Relaxed structures from a DFT study of Se on S's site beside a vacancy of S in the same plane in free-standing monolayer 2H-WS2

They can include metastable forms and reference structures, such as a clean host or a free molecule. Learned potentials proposed many of the starting structures, and made any amorphous part.

A slab (S70SeW36, charge +2), relaxed in r2SCAN+rVV10:
107
Lattice="19.0199 0 0 -9.5099 16.4717 0 0 0 19" pbc="T T F"
S -1.583 4.574 7.793
S -0.025 1.833 7.947
S 3.161 1.833 7.941
S 6.337 1.834 7.941
S 9.509 1.833 7.936
S 12.679 1.831 7.919
S 15.876 1.832 7.898
S 1.574 4.594 7.898
S 4.753 4.582 7.94
S 7.925 4.582 7.947
S 11.099 4.585 7.936
S 14.276 4.597 7.88
S -3.182 7.302 7.882
S 0.011 7.298 7.886
S 3.172 7.327 7.937
S 12.676 7.326 7.937
S -4.76 10.061 7.942
S -1.588 10.064 7.922
S 1.587 10.062 7.94
S -3.176 12.812 7.944
S 0.001 12.81 7.941
S -1.59 15.557 7.94
S 1.586 15.557 7.939
S 4.766 15.56 7.947
S 6.341 7.328 7.953
S 9.511 7.326 7.953
S 4.758 10.07 7.955
S 7.925 10.071 7.963
S 11.092 10.071 7.958
S -6.348 12.812 7.959
S 3.173 12.811 7.952
S 6.342 12.815 7.961
S 9.509 12.814 7.966
S -7.938 15.564 7.964
S -4.764 15.559 7.951
S 7.928 15.558 7.96
W -1.602 2.844 9.426
W 14.286 2.765 9.449
W -3.104 5.454 9.398
W -0.07 5.453 9.408
W -1.585 8.199 9.449
W 3.164 0.009 9.511
W 6.337 0.005 9.501
W 9.508 0.002 9.496
W 12.686 0.009 9.492
W 15.855 0.024 9.501
W 19.004 0.008 9.524
W 7.927 2.747 9.499
W 1.566 2.778 9.48
W 4.746 2.751 9.497
W 11.104 2.752 9.487
W 3.156 5.496 9.487
W 6.336 5.496 9.506
W 9.514 5.491 9.505
W 12.704 5.49 9.483
W -4.744 8.216 9.486
W 1.572 8.222 9.486
W 4.747 8.235 9.509
W 7.928 8.235 9.517
W 11.101 8.236 9.51
W -6.334 10.975 9.513
W -3.168 10.973 9.493
W -0.007 10.97 9.491
W 3.167 10.977 9.509
W 6.337 10.987 9.52
W 9.509 10.982 9.523
W -7.927 13.734 9.523
W -4.758 13.726 9.51
W -1.585 13.724 9.499
W 1.583 13.73 9.502
W 4.752 13.733 9.513
W 7.924 13.731 9.523
S 12.706 1.853 11.034
S 15.87 1.919 11.013
S 1.503 4.602 11.012
S 11.121 4.575 11.049
S 14.36 4.577 11
S -3.12 7.235 11.001
S -0.052 7.24 11.004
S -1.587 10.025 11.035
S 6.336 1.836 11.057
S 9.519 1.834 11.052
S 3.153 1.855 11.052
S 4.735 4.579 11.054
S 7.926 4.575 11.061
S 3.15 7.315 11.053
S 6.334 7.319 11.069
S 9.518 7.316 11.07
S 12.701 7.308 11.053
S -4.737 10.042 11.055
S 1.566 10.047 11.053
S 4.746 10.064 11.071
S 7.923 10.065 11.078
S 11.103 10.061 11.075
S -6.335 12.809 11.074
S -3.166 12.802 11.059
S -0.004 12.802 11.055
S 3.162 12.813 11.066
S 6.333 12.818 11.078
S 9.51 12.816 11.082
S -7.928 15.573 11.076
S -4.755 15.563 11.065
S -1.585 15.558 11.058
S 1.588 15.566 11.055
S 4.757 15.582 11.059
S 7.91 15.57 11.074
Se -0.059 1.939 11.207

A slab (S70SeW36, charge +1, net moment 1 μB), relaxed in r2SCAN+rVV10:
107
Lattice="19.0199 0 0 -9.5099 16.4717 0 0 0 19" pbc="T T F"
S -1.583 4.575 7.794
S -0.026 1.834 7.946
S 3.162 1.833 7.937
S 6.337 1.834 7.938
S 9.509 1.833 7.934
S 12.678 1.83 7.917
S 15.875 1.832 7.898
S 1.574 4.594 7.897
S 4.752 4.582 7.936
S 7.925 4.582 7.943
S 11.099 4.584 7.933
S 14.276 4.597 7.881
S -3.183 7.303 7.883
S 0.011 7.299 7.887
S 3.172 7.327 7.933
S 6.341 7.327 7.948
S 9.51 7.326 7.948
S 12.676 7.325 7.934
S -4.76 10.061 7.938
S -1.588 10.064 7.921
S 1.586 10.062 7.936
S -3.176 12.812 7.94
S 0 12.81 7.938
S 3.173 12.811 7.948
S -4.764 15.558 7.947
S -1.589 15.557 7.938
S 1.586 15.557 7.936
S 4.765 15.56 7.943
S 4.757 10.07 7.95
S 7.925 10.07 7.957
S 11.092 10.07 7.953
S -6.347 12.812 7.954
S 6.341 12.815 7.956
S 9.509 12.815 7.96
S -7.939 15.564 7.959
S 7.927 15.558 7.956
W -1.603 2.845 9.426
W 14.285 2.764 9.45
W -3.104 5.453 9.4
W -0.07 5.453 9.409
W -1.586 8.2 9.449
W 3.163 0.009 9.509
W 6.337 0.005 9.5
W 9.509 0.002 9.495
W 12.686 0.008 9.491
W 15.855 0.022 9.5
W 19.004 0.008 9.522
W 7.927 2.747 9.498
W 1.567 2.777 9.479
W 4.747 2.752 9.495
W 11.103 2.752 9.487
W 3.155 5.497 9.486
W 6.335 5.495 9.504
W 9.515 5.491 9.503
W 12.703 5.491 9.483
W -4.745 8.216 9.486
W 1.572 8.222 9.486
W 4.748 8.236 9.506
W 7.927 8.236 9.513
W 11.101 8.236 9.508
W -6.335 10.976 9.511
W -3.169 10.972 9.492
W -0.006 10.97 9.491
W 3.166 10.977 9.506
W 6.337 10.986 9.517
W 9.509 10.982 9.519
W -7.928 13.734 9.52
W -4.758 13.726 9.507
W -1.585 13.724 9.498
W 1.583 13.729 9.501
W 4.753 13.733 9.511
W 7.923 13.731 9.519
S 12.705 1.852 11.035
S 15.87 1.917 11.015
S 1.505 4.602 11.014
S 14.358 4.577 11.004
S -3.121 7.236 11.004
S -0.051 7.241 11.007
S -1.587 10.026 11.036
S 6.336 1.836 11.057
S 9.519 1.835 11.053
S 3.154 1.854 11.051
S 4.735 4.579 11.055
S 7.926 4.575 11.061
S 11.12 4.575 11.051
S 3.152 7.316 11.054
S 6.334 7.319 11.068
S 9.517 7.316 11.069
S 12.699 7.309 11.055
S -4.739 10.043 11.056
S 1.568 10.047 11.054
S 4.746 10.064 11.071
S 7.923 10.065 11.077
S 11.102 10.062 11.073
S -6.336 12.809 11.072
S -3.167 12.802 11.059
S -0.004 12.802 11.056
S 3.163 12.813 11.066
S 6.333 12.817 11.077
S 9.509 12.815 11.08
S -7.928 15.572 11.076
S -4.756 15.563 11.065
S -1.585 15.558 11.058
S 1.588 15.565 11.056
S 4.757 15.58 11.061
S 7.91 15.568 11.075
Se -0.058 1.937 11.206

A slab (S70SeW36), relaxed in r2SCAN+rVV10:
107
Lattice="19.0199 0 0 -9.5099 16.4717 0 0 0 19" pbc="T T F"
S -1.583 4.576 7.793
S -0.025 1.833 7.947
S 3.164 1.832 7.94
S 6.337 1.834 7.942
S 9.507 1.834 7.937
S 12.676 1.83 7.918
S 15.875 1.831 7.9
S 1.575 4.595 7.897
S 4.753 4.583 7.938
S 7.925 4.583 7.946
S 11.097 4.585 7.934
S 14.274 4.598 7.883
S -3.183 7.304 7.884
S 0.011 7.301 7.886
S 3.174 7.329 7.934
S 12.675 7.327 7.936
S -4.761 10.063 7.94
S -1.587 10.068 7.921
S 1.587 10.062 7.937
S -3.177 12.813 7.944
S 0 12.812 7.94
S -1.589 15.558 7.942
S 1.585 15.556 7.939
S 4.764 15.559 7.944
S 6.342 7.327 7.952
S 9.509 7.327 7.953
S 4.757 10.071 7.953
S 7.925 10.071 7.962
S 11.092 10.071 7.958
S -6.347 12.813 7.959
S 3.173 12.812 7.95
S 6.341 12.814 7.96
S 9.508 12.815 7.965
S -7.938 15.563 7.962
S -4.765 15.559 7.951
S 7.928 15.557 7.958
W -1.604 2.848 9.427
W -3.103 5.452 9.4
W -0.069 5.454 9.407
W 3.161 0.01 9.514
W 6.336 0.004 9.506
W 9.511 0.004 9.5
W 12.685 0.009 9.495
W 15.856 0.02 9.503
W 19.005 0.008 9.525
W 7.925 2.75 9.503
W 1.568 2.776 9.481
W 4.748 2.754 9.5
W 11.102 2.752 9.491
W 14.285 2.765 9.451
W 3.153 5.501 9.488
W 6.335 5.494 9.509
W 9.517 5.493 9.508
W 12.701 5.494 9.485
W -4.745 8.217 9.488
W -1.586 8.202 9.45
W 1.573 8.219 9.487
W 4.75 8.238 9.51
W 7.925 8.238 9.519
W 11.1 8.235 9.513
W -6.336 10.977 9.516
W -3.17 10.971 9.496
W -0.003 10.971 9.494
W 3.164 10.978 9.511
W 6.337 10.984 9.522
W 9.51 10.983 9.526
W -7.928 13.733 9.526
W -4.757 13.727 9.513
W -1.587 13.725 9.503
W 1.584 13.727 9.505
W 4.754 13.735 9.515
W 7.922 13.731 9.524
S 12.706 1.853 11.038
S 15.869 1.917 11.018
S 1.504 4.603 11.017
S 14.358 4.578 11.007
S -3.121 7.237 11.007
S -0.051 7.242 11.01
S -1.586 10.026 11.038
S 6.335 1.838 11.064
S 9.519 1.837 11.059
S 3.153 1.857 11.056
S 4.733 4.582 11.062
S 7.926 4.577 11.068
S 11.121 4.576 11.057
S 3.151 7.318 11.061
S 6.333 7.32 11.076
S 9.516 7.317 11.076
S 12.7 7.31 11.061
S -4.739 10.042 11.063
S 1.568 10.045 11.06
S 4.745 10.065 11.078
S 7.923 10.066 11.086
S 11.102 10.062 11.081
S -6.336 12.809 11.08
S -3.166 12.8 11.065
S -0.004 12.802 11.062
S 3.164 12.813 11.072
S 6.332 12.817 11.084
S 9.508 12.816 11.089
S -7.93 15.572 11.084
S -4.757 15.564 11.072
S -1.584 15.558 11.064
S 1.589 15.565 11.061
S 4.757 15.581 11.067
S 7.91 15.569 11.082
Se -0.059 1.938 11.207

A slab (S70SeW36), relaxed in HSE06:
107
Lattice="18.9535 0 0 -9.4768 16.4142 0 0 0 19" pbc="T T F"
S -1.577 4.56 7.801
S -0.027 1.827 7.947
S 3.153 1.826 7.941
S 6.315 1.828 7.944
S 9.474 1.828 7.938
S 12.632 1.823 7.919
S 15.821 1.824 7.9
S 1.571 4.58 7.9
S 4.737 4.568 7.941
S 7.897 4.567 7.949
S 11.059 4.569 7.937
S 14.225 4.583 7.886
S -3.172 7.277 7.887
S 0.013 7.274 7.89
S 3.163 7.303 7.938
S 12.631 7.301 7.938
S -4.744 10.027 7.942
S -1.581 10.032 7.923
S 1.582 10.026 7.94
S -3.165 12.767 7.945
S 0 12.766 7.941
S -1.584 15.503 7.943
S 1.579 15.501 7.94
S 4.748 15.504 7.944
S 6.319 7.301 7.955
S 9.476 7.301 7.955
S 4.741 10.035 7.955
S 7.898 10.035 7.963
S 11.053 10.035 7.959
S -6.325 12.768 7.959
S 3.162 12.766 7.951
S 6.319 12.768 7.96
S 9.476 12.769 7.965
S -7.91 15.509 7.963
S -4.748 15.505 7.952
S 7.901 15.503 7.958
W -1.599 2.834 9.425
W 14.236 2.754 9.448
W -3.094 5.434 9.4
W -0.066 5.435 9.407
W -1.58 8.173 9.449
W 3.15 0.009 9.51
W 6.314 0.003 9.503
W 9.478 0.003 9.497
W 12.641 0.008 9.49
W 15.801 0.018 9.498
W 18.939 0.008 9.522
W 4.732 2.744 9.497
W 7.898 2.74 9.501
W 11.064 2.742 9.487
W 1.563 2.766 9.478
W 3.143 5.481 9.488
W 6.313 5.474 9.507
W 9.484 5.473 9.506
W 12.657 5.474 9.484
W -4.728 8.188 9.486
W 1.568 8.19 9.487
W 4.734 8.209 9.509
W 7.898 8.209 9.517
W 11.061 8.206 9.51
W -6.314 10.938 9.513
W -3.159 10.932 9.493
W -0.003 10.932 9.491
W 3.153 10.939 9.508
W 6.315 10.945 9.519
W 9.477 10.945 9.522
W -7.9 13.685 9.521
W -4.74 13.679 9.51
W -1.581 13.676 9.499
W 1.578 13.679 9.502
W 4.738 13.686 9.511
W 7.894 13.683 9.519
S 3.143 1.849 11.048
S 12.663 1.846 11.029
S 15.812 1.907 11.011
S 1.5 4.585 11.012
S 14.306 4.56 11.001
S -3.111 7.214 11.003
S -0.05 7.218 11.005
S -1.58 9.991 11.031
S 6.313 1.831 11.057
S 9.486 1.829 11.051
S 4.717 4.565 11.055
S 7.899 4.56 11.062
S 11.083 4.559 11.05
S 3.141 7.292 11.056
S 6.312 7.294 11.069
S 9.483 7.292 11.07
S 12.656 7.284 11.055
S -4.723 10.007 11.055
S 1.563 10.01 11.053
S 4.729 10.03 11.071
S 7.895 10.031 11.078
S 11.064 10.027 11.074
S -6.314 12.764 11.072
S -3.155 12.755 11.057
S -0.003 12.757 11.054
S 3.153 12.768 11.064
S 6.311 12.773 11.075
S 9.475 12.772 11.08
S -7.902 15.517 11.075
S -4.741 15.509 11.064
S -1.578 15.504 11.056
S 1.584 15.511 11.053
S 4.74 15.526 11.058
S 7.882 15.513 11.073
Se -0.058 1.928 11.199

A slab (S70SeW36, charge -1, net moment 1 μB), relaxed in r2SCAN+rVV10:
107
Lattice="19.0199 0 0 -9.5099 16.4717 0 0 0 19" pbc="T T F"
S -1.579 4.591 7.791
S 3.17 1.825 7.937
S 6.34 1.827 7.941
S 9.502 1.828 7.935
S 12.664 1.821 7.912
S 15.875 1.84 7.912
S 1.617 4.578 7.868
S 4.767 4.579 7.93
S 7.927 4.58 7.943
S 11.088 4.582 7.929
S 14.243 4.586 7.865
S -3.179 7.309 7.886
S 0.011 7.326 7.872
S 3.182 7.334 7.924
S 6.347 7.33 7.948
S 12.674 7.33 7.935
S -4.76 10.064 7.945
S -1.589 10.062 7.929
S 1.589 10.071 7.934
S -0.003 12.81 7.946
S -1.591 15.552 7.946
S 1.581 15.551 7.942
S -0.035 1.851 7.967
S 9.51 7.33 7.952
S 4.761 10.079 7.954
S 7.928 10.079 7.965
S 11.093 10.076 7.964
S -6.348 12.816 7.968
S -3.177 12.81 7.952
S 3.175 12.817 7.955
S 6.344 12.824 7.967
S 9.508 12.824 7.975
S -7.941 15.571 7.971
S -4.765 15.555 7.957
S 4.766 15.565 7.951
S 7.927 15.57 7.971
W 14.261 2.762 9.448
W -0.004 5.445 9.367
W 15.867 5.407 9.385
W 3.165 0.011 9.519
W 6.337 0.001 9.51
W 9.507 0 9.502
W 12.678 0.008 9.497
W 15.852 0.031 9.512
W 19.005 0.02 9.535
W 7.924 2.747 9.501
W 11.094 2.748 9.487
W 1.587 2.783 9.478
W 4.754 2.751 9.496
W -1.634 2.891 9.453
W 3.167 5.497 9.473
W 6.34 5.494 9.504
W 9.514 5.492 9.505
W 12.691 5.488 9.48
W -4.744 8.215 9.485
W -1.582 8.195 9.452
W 1.578 8.223 9.473
W 4.755 8.24 9.504
W 7.927 8.241 9.518
W 11.099 8.236 9.513
W -6.334 10.977 9.523
W -3.168 10.968 9.503
W -0.004 10.97 9.497
W 3.165 10.981 9.511
W 6.339 10.99 9.525
W 9.511 10.989 9.531
W -7.927 13.74 9.535
W -4.756 13.726 9.522
W -1.587 13.722 9.51
W 1.581 13.726 9.51
W 4.753 13.74 9.521
W 7.921 13.742 9.534
S 12.692 1.85 11.038
S 15.849 1.935 11.033
S 1.526 4.605 11.015
S 14.333 4.563 11.017
S -3.129 7.206 10.995
S -0.032 7.223 10.992
S 3.154 7.317 11.046
S -1.583 10.015 11.041
S 6.336 1.838 11.064
S 9.515 1.835 11.058
S 3.16 1.859 11.056
S 4.738 4.583 11.054
S 7.926 4.576 11.065
S 11.115 4.574 11.054
S 6.334 7.32 11.071
S 9.516 7.317 11.075
S 12.701 7.305 11.056
S -4.737 10.034 11.068
S 1.57 10.04 11.058
S 4.746 10.064 11.076
S 7.923 10.068 11.087
S 11.103 10.061 11.085
S -6.335 12.81 11.088
S -3.165 12.797 11.074
S -0.004 12.798 11.068
S 3.163 12.813 11.076
S 6.332 12.822 11.09
S 9.508 12.822 11.096
S -7.929 15.582 11.092
S -4.755 15.564 11.078
S -1.584 15.557 11.069
S 1.585 15.563 11.064
S 4.753 15.588 11.073
S 7.909 15.583 11.091
Se -0.061 1.964 11.209

A slab (S70SeW36, charge -1, net moment 1 μB), relaxed in HSE06:
107
Lattice="18.9535 0 0 -9.4768 16.4142 0 0 0 19" pbc="T T F"
S -1.572 4.575 7.797
S 3.16 1.818 7.943
S 6.318 1.82 7.945
S 9.468 1.821 7.939
S 12.618 1.814 7.915
S 15.821 1.833 7.913
S 1.615 4.559 7.872
S 4.752 4.563 7.935
S 7.899 4.564 7.948
S 11.049 4.566 7.934
S 14.193 4.571 7.869
S -3.168 7.283 7.892
S 0.011 7.305 7.875
S 3.171 7.308 7.929
S 12.63 7.303 7.941
S -1.584 10.027 7.933
S 1.584 10.037 7.938
S -0.003 12.765 7.95
S 1.576 15.497 7.945
S -0.035 1.843 7.97
S 6.326 7.304 7.953
S 9.477 7.304 7.957
S -4.743 10.028 7.95
S 4.745 10.043 7.958
S 7.901 10.043 7.97
S 11.054 10.04 7.969
S -6.326 12.771 7.974
S -3.167 12.764 7.957
S 3.164 12.772 7.958
S 6.322 12.778 7.971
S 9.476 12.778 7.98
S -7.914 15.516 7.977
S -4.748 15.5 7.963
S -1.586 15.497 7.951
S 4.751 15.51 7.954
S 7.901 15.515 7.975
W 14.211 2.751 9.445
W -1.628 2.876 9.449
W 0 5.429 9.365
W 15.811 5.387 9.386
W 3.153 0.01 9.52
W 6.315 0 9.51
W 9.474 0 9.501
W 12.634 0.007 9.494
W 15.798 0.03 9.511
W 18.938 0.02 9.535
W 4.739 2.741 9.497
W 7.897 2.737 9.501
W 11.055 2.738 9.486
W 1.581 2.771 9.478
W 3.157 5.478 9.474
W 6.319 5.474 9.504
W 9.481 5.472 9.506
W 12.647 5.468 9.481
W -1.577 8.168 9.453
W 1.574 8.195 9.473
W 4.739 8.211 9.504
W 7.899 8.212 9.519
W 11.06 8.206 9.514
W 14.225 8.185 9.485
W -6.312 10.938 9.523
W -3.158 10.929 9.504
W -0.003 10.931 9.497
W 3.155 10.943 9.511
W 9.478 10.95 9.532
W 6.317 10.951 9.525
W -7.899 13.691 9.536
W -4.739 13.678 9.523
W -1.582 13.673 9.51
W 1.576 13.678 9.509
W 4.738 13.691 9.52
W 7.894 13.692 9.533
S 12.649 1.843 11.031
S 15.792 1.927 11.026
S 14.282 4.544 11.013
S 1.522 4.588 11.011
S 11.076 4.557 11.049
S -3.119 7.182 10.991
S -0.029 7.2 10.988
S 3.144 7.291 11.042
S -1.577 9.981 11.037
S 6.315 1.831 11.06
S 9.482 1.828 11.053
S 3.149 1.852 11.052
S 4.722 4.567 11.05
S 7.899 4.559 11.061
S 6.312 7.294 11.067
S 9.482 7.291 11.071
S 12.656 7.279 11.053
S -4.721 9.999 11.063
S 1.566 10.005 11.052
S 4.73 10.029 11.071
S 7.895 10.033 11.083
S 11.064 10.025 11.081
S -6.313 12.764 11.084
S -3.154 12.752 11.069
S -0.003 12.753 11.062
S 3.153 12.769 11.07
S 6.31 12.777 11.084
S 9.475 12.776 11.091
S -7.902 15.526 11.088
S -4.739 15.509 11.074
S -1.578 15.502 11.064
S 1.58 15.509 11.058
S 4.736 15.532 11.066
S 7.881 15.527 11.086
Se -0.062 1.955 11.203

A slab (S70SeW36, charge -2), relaxed in r2SCAN+rVV10:
107
Lattice="19.0199 0 0 -9.5099 16.4717 0 0 0 19" pbc="T T F"
S -1.575 4.591 7.795
S 3.169 1.825 7.946
S 12.642 1.811 7.92
S 15.85 1.826 7.923
S 1.64 4.58 7.866
S 4.776 4.58 7.941
S 14.237 4.579 7.892
S -3.175 7.279 7.922
S 0.024 7.343 7.867
S 3.196 7.341 7.928
S -1.591 10.06 7.939
S 1.593 10.079 7.942
S 6.337 1.825 7.957
S 9.493 1.824 7.952
S -0.053 1.871 8.004
S 7.93 4.581 7.964
S 11.089 4.581 7.953
S 6.357 7.332 7.967
S 9.518 7.329 7.979
S 12.682 7.323 7.967
S -4.756 10.055 7.97
S 4.768 10.085 7.97
S 7.935 10.081 7.991
S 11.098 10.073 7.993
S -6.349 12.814 7.994
S -3.181 12.806 7.972
S -0.007 12.809 7.959
S 3.174 12.818 7.971
S 6.347 12.828 7.989
S 9.51 12.827 8.002
S -1.598 15.549 7.963
S 1.572 15.546 7.957
S -7.944 15.576 7.992
S -4.768 15.553 7.978
S 4.76 15.562 7.969
S 7.926 15.578 7.996
W 0.015 5.466 9.336
W 15.872 5.333 9.43
W 3.163 0.015 9.539
W 6.334 0 9.528
W 12.666 0.002 9.513
W 15.839 0.03 9.533
W 4.752 2.749 9.51
W 7.919 2.745 9.52
W 11.085 2.74 9.506
W 14.229 2.74 9.465
W 1.604 2.807 9.484
W 17.287 2.915 9.481
W 3.175 5.503 9.476
W 6.341 5.494 9.522
W 9.515 5.488 9.53
W 12.69 5.479 9.509
W -4.735 8.207 9.511
W -1.56 8.194 9.46
W 1.586 8.231 9.475
W 4.761 8.245 9.517
W 7.932 8.241 9.542
W 11.106 8.231 9.542
W -6.328 10.975 9.55
W -3.165 10.964 9.523
W -0.004 10.969 9.508
W 3.165 10.982 9.526
W 6.342 10.993 9.546
W -4.756 13.725 9.544
W -1.59 13.719 9.527
W 1.576 13.722 9.525
W 4.749 13.74 9.541
W -0.01 16.467 9.519
W -0.016 0.029 9.551
W 9.516 10.99 9.558
W -7.925 13.746 9.56
W 7.92 13.748 9.557
S 1.518 4.627 11.015
S -3.109 7.18 11.007
S -0.019 7.213 10.993
S 6.33 1.838 11.082
S 9.505 1.829 11.077
S 12.671 1.836 11.06
S 3.154 1.868 11.072
S 15.806 1.925 11.076
S 14.321 4.531 11.059
S 4.735 4.584 11.068
S 7.923 4.574 11.085
S 11.111 4.565 11.078
S 3.158 7.32 11.051
S 6.335 7.321 11.089
S 9.518 7.314 11.1
S 12.711 7.299 11.084
S -4.727 10.029 11.093
S -1.577 10.007 11.054
S 1.569 10.038 11.069
S 4.746 10.066 11.092
S 7.925 10.069 11.11
S 11.107 10.06 11.111
S -6.334 12.812 11.112
S -3.165 12.794 11.094
S -0.006 12.792 11.082
S 3.159 12.811 11.092
S 6.33 12.826 11.111
S 9.509 12.827 11.119
S -7.932 15.593 11.114
S -4.758 15.566 11.099
S -1.589 15.553 11.086
S 1.576 15.557 11.081
S 4.742 15.584 11.092
S 7.909 15.595 11.11
Se -0.087 1.994 11.205

A slab (S70SeW36, charge -2, net moment 2 μB), relaxed in r2SCAN+rVV10:
107
Lattice="19.0199 0 0 -9.5099 16.4717 0 0 0 19" pbc="T T F"
S -1.585 4.573 7.8
S 0 1.821 7.931
S 3.172 1.827 7.936
S 6.341 1.829 7.943
S 9.502 1.83 7.937
S 12.669 1.826 7.915
S 15.847 1.817 7.88
S 1.601 4.575 7.877
S 4.759 4.578 7.934
S 7.925 4.579 7.947
S 11.092 4.58 7.931
S 14.249 4.58 7.865
S -3.18 7.334 7.866
S 0.007 7.331 7.867
S 3.173 7.328 7.929
S 12.676 7.327 7.931
S -4.76 10.07 7.937
S -1.588 10.075 7.918
S 1.585 10.07 7.932
S -3.175 12.818 7.944
S -0.002 12.817 7.94
S -1.59 15.558 7.945
S 1.579 15.554 7.939
S 4.756 15.555 7.939
S 6.342 7.325 7.951
S 9.509 7.325 7.952
S 4.755 10.071 7.952
S 7.926 10.07 7.962
S 11.094 10.071 7.957
S -6.344 12.815 7.96
S 3.17 12.813 7.95
S 6.34 12.814 7.958
S 9.51 12.815 7.964
S -7.931 15.56 7.958
S -4.759 15.557 7.952
S 7.927 15.558 7.953
W -1.608 2.805 9.403
W 14.278 2.76 9.442
W -3.137 5.473 9.375
W -0.034 5.472 9.379
W -1.587 8.21 9.442
W 3.169 0.006 9.512
W 6.338 0.002 9.509
W 9.509 0.002 9.502
W 12.676 0.006 9.492
W 15.848 0.02 9.49
W 19.012 0.009 9.514
W 4.754 2.747 9.498
W 7.925 2.746 9.505
W 11.096 2.745 9.488
W 1.577 2.773 9.472
W 3.155 5.492 9.477
W 6.336 5.491 9.508
W 9.516 5.49 9.507
W 12.699 5.486 9.474
W -4.739 8.223 9.477
W 1.567 8.224 9.475
W 4.748 8.236 9.505
W 7.925 8.236 9.518
W 11.102 8.234 9.508
W -6.334 10.978 9.515
W -3.168 10.979 9.494
W -0.006 10.979 9.491
W 3.162 10.979 9.508
W 6.336 10.984 9.52
W 9.511 10.983 9.524
W -7.925 13.733 9.524
W -4.754 13.728 9.515
W -1.587 13.726 9.506
W 1.58 13.728 9.506
W 4.751 13.734 9.513
W 7.921 13.733 9.519
S 3.154 1.855 11.049
S 12.705 1.852 11.03
S 15.869 1.912 11.014
S 1.503 4.604 11.012
S 14.358 4.58 11.002
S -3.123 7.236 11.004
S -0.049 7.239 11.003
S 3.144 7.313 11.046
S 12.707 7.305 11.047
S -1.585 10.027 11.032
S 6.336 1.836 11.067
S 9.518 1.835 11.062
S 4.73 4.579 11.057
S 7.926 4.576 11.068
S 11.123 4.573 11.053
S 6.331 7.318 11.072
S 9.518 7.316 11.073
S -4.736 10.041 11.059
S 1.565 10.044 11.055
S 4.743 10.062 11.073
S 7.922 10.065 11.082
S 11.104 10.059 11.078
S -6.335 12.809 11.08
S -3.166 12.802 11.068
S -0.004 12.803 11.064
S 3.162 12.813 11.07
S 6.332 12.819 11.079
S 9.507 12.818 11.084
S -7.929 15.574 11.08
S -4.755 15.563 11.075
S -1.584 15.558 11.067
S 1.587 15.564 11.063
S 4.755 15.583 11.062
S 7.909 15.576 11.068
Se -0.063 1.938 11.2

A slab (S70SeW36), relaxed in rev-vdW-DF2:
107
Lattice="19.0394 0 0 -9.5197 16.4886 0 0 0 19" pbc="T T F"
S -1.584 4.58 7.778
S -0.026 1.835 7.931
S 3.167 1.834 7.924
S 6.344 1.836 7.926
S 9.517 1.836 7.921
S 12.69 1.832 7.903
S 15.892 1.832 7.885
S 1.578 4.6 7.883
S 4.759 4.588 7.922
S 7.933 4.587 7.931
S 11.109 4.59 7.918
S 14.289 4.603 7.868
S -3.187 7.311 7.87
S 0.013 7.308 7.873
S 3.177 7.336 7.919
S 6.348 7.334 7.936
S 9.519 7.334 7.936
S 12.689 7.334 7.92
S -4.766 10.073 7.924
S -1.588 10.077 7.906
S 1.589 10.073 7.921
S 4.762 10.081 7.937
S 7.934 10.081 7.945
S 11.104 10.081 7.941
S -6.353 12.826 7.942
S -3.18 12.826 7.927
S 0 12.824 7.924
S 3.177 12.825 7.934
S 6.348 12.827 7.943
S 9.519 12.828 7.947
S -7.946 15.579 7.945
S -4.77 15.575 7.935
S -1.591 15.574 7.926
S 1.587 15.572 7.923
S 4.769 15.574 7.927
S 7.936 15.574 7.941
W -1.606 2.849 9.426
W 14.3 2.767 9.448
W -3.106 5.458 9.399
W -0.069 5.459 9.406
W -1.588 8.21 9.448
W 3.164 0.009 9.51
W 6.343 0.004 9.502
W 9.52 0.003 9.497
W 12.698 0.008 9.491
W 15.871 0.019 9.499
W 19.026 0.009 9.522
W 1.569 2.779 9.478
W 4.754 2.757 9.497
W 7.933 2.752 9.5
W 11.114 2.755 9.487
W 3.158 5.505 9.486
W 6.342 5.499 9.506
W 9.527 5.498 9.505
W 12.714 5.498 9.483
W -4.749 8.227 9.485
W 1.575 8.228 9.485
W 4.755 8.246 9.507
W 7.933 8.246 9.516
W 11.112 8.243 9.509
W -6.342 10.988 9.512
W -3.173 10.982 9.493
W -0.003 10.982 9.491
W 3.167 10.989 9.507
W 6.344 10.995 9.518
W 9.52 10.994 9.521
W -7.936 13.747 9.521
W -4.762 13.741 9.509
W -1.588 13.738 9.499
W 1.585 13.741 9.502
W 4.759 13.748 9.511
W 7.93 13.745 9.519
S 12.72 1.855 11.047
S 15.884 1.916 11.028
S 1.507 4.607 11.028
S 14.371 4.583 11.017
S -3.125 7.245 11.018
S -0.05 7.251 11.021
S -1.587 10.036 11.048
S 6.342 1.839 11.073
S 9.529 1.838 11.068
S 3.157 1.858 11.065
S 4.738 4.586 11.072
S 7.935 4.581 11.078
S 11.133 4.581 11.067
S 3.156 7.325 11.071
S 6.34 7.327 11.085
S 9.526 7.325 11.085
S 12.713 7.317 11.07
S -4.744 10.053 11.072
S 1.57 10.056 11.07
S 4.751 10.075 11.087
S 7.931 10.076 11.094
S 11.114 10.072 11.09
S -6.342 12.822 11.089
S -3.17 12.813 11.074
S -0.003 12.815 11.071
S 3.167 12.826 11.081
S 6.34 12.83 11.092
S 9.518 12.829 11.096
S -7.938 15.587 11.092
S -4.762 15.579 11.081
S -1.585 15.574 11.073
S 1.591 15.581 11.07
S 4.761 15.596 11.076
S 7.918 15.584 11.09
Se -0.058 1.938 11.222
